Calculated properties

At the DFT (r2SCAN) level, Pt_Zn in Zn2C (zinc carbide) (space group Pnnm) (1 out of 16) (remark: doubtful: it includes the strain energy of another functional's geometry) shows an energy of substitution of 0.49 eV. At the MACE-MPA-0 (machine-learned potential) level, N_S (site 3 of 3) in Cd4S3Se (space group P3m1) (1 out of 12) shows an energy of substitution of 3.01 eV. At the DFT (r2SCAN) level, Pd_Pt in NaPt3B (sodium platinum boride) (space group P6/mmm) (1 out of 18) shows an energy of substitution of 0.23 eV. According to DFT-PBE, P_Si (site 2 of 5) in Pb3Si5 (lead silicide) (space group Pmm2) (1 out of 20) (remark: doubtful: it includes the strain energy of another functional's geometry) has an energy of substitution of -0.47 eV. At the r2SCAN+SOC level, Hf substituting for Ta (site 2 of 2) in Ta2Nb4C3 (space group Cm) (1 in 6) (remark: doubtful: it includes the strain energy of another functional's geometry) shows an energy of substitution of 0.02 eV. According to SevenNet-0 (machine-learned potential), B_Si (site 1 of 3) in GeSi5 (space group I-4m2) (1 out of 25) has an energy of substitution of 0.76 eV. At the DFT-PBE level, Sb_Si (next to 2 C) in Si4CGe3 (space group Amm2) (1 out of 16) shows an energy of substitution of -0.38 eV. At the DFT-PBEsol level, Ge_P in B2NP (space group P3m1) (1 out of 9) shows an energy of substitution of 2.22 eV. At the MACE-MPA-0 (machine-learned potential) level, N_S in Tl3VS4 (thallium vanadium sulfide) (space group I-43m) (1 out of 16) shows an energy of substitution of 1.81 eV. According to DFT (r2SCAN), Si_C in CrMoCN (space group P-6m2) (1 out of 8) has an energy of substitution of 2.37 eV. At the DFT (r2SCAN) level, Si_As (site 3 of 4) in Ga5AlAs6 (gallium aluminum arsenide) (space group R3) (1 out of 12) shows an energy of substitution of 1.78 eV. At the PET-OMat-S (machine-learned potential) level, Sn substituting for Al in LaYAl2O6 (space group R32) (1 in 8) shows an energy of substitution of 5.47 eV. At the DFT (r2SCAN) level, Cl_Se in a sheet of GePtS2Se2 (1 out of 12) (remark: doubtful: it includes the strain energy of another functional's geometry) shows an energy of substitution of 0.24 eV. At the MS2 level, Mg_Li (site 2 of 2) in CuAgLi2H4O4 (space group P2) (1 out of 4) (remark: doubtful: it includes the strain energy of another functional's geometry) shows an energy of substitution of -0.16 eV. At the PBE+D3(BJ) level, Br_Se in HfTiSe2Te2 (space group P2/m) (1 out of 8) shows an energy of substitution of -0.32 eV. According to PET-MAD-S 1.6 (machine-learned potential), F_N (site 2 of 4) in TiMo7N8 (titanium molybdenum nitride) (space group P3m1) (1 out of 16) has an energy of substitution of -0.47 eV.